First-principles data

YScPdPt [F-43m] was studied in DFT-r2SCAN, where its mean Bader charge (Y) equals 1.72 e, its mean Bader charge (Sc) equals 1.62 e, its mean Bader charge (Pd) equals -1.36 e and its mean Bader charge (Pt) equals -1.98 e.

Zr6NiSn2 [P-62m] was studied in DFT-r2SCAN, where its mean Bader charge (Zr) equals 0.95 e, its mean Bader charge (Ni) equals -2.18 e and its mean Bader charge (Sn) equals -1.77 e.

Within r2SCAN+rVV10, K2TiOSe2 [C2/m] is found to have a mean Bader charge (K) of 0.82 e, a mean Bader charge (Ti) of 1.91 e, a mean Bader charge (O) of -1.17 e and a mean Bader charge (Se) of -1.19 e.

Li2IrSi3 [P6_3/mmc] was studied in DFT-r2SCAN, where its mean Bader charge (Li) equals 0.88 e, its mean Bader charge (Ir) equals -1.89 e and its mean Bader charge (Si) equals 0.05 e.